First-principles data

[MACE-MPA-0 (machine-learned potential)] thallium calcium chloride (space group Pm-3m): lowest q = 0 optical phonon frequency ν_opt (minus sign if imaginary) = -40.37 1/cm
[DFT (PBEsol)] α-magnesium sulfate: lowest q = 0 optical phonon frequency ν_opt (minus sign if imaginary) = 102.4 1/cm, average high-frequency dielectric constant = 2.500, n_∞ (orientational average) = 1.581 [measured: refractive index = 1.56 (orthorhombic, at 589 nm, single value)]